Computed values

According to r2SCAN+rVV10, the (130) surface of Ti3ZnN (Cmcm) has a surface energy σ of 2.29 J/m^2.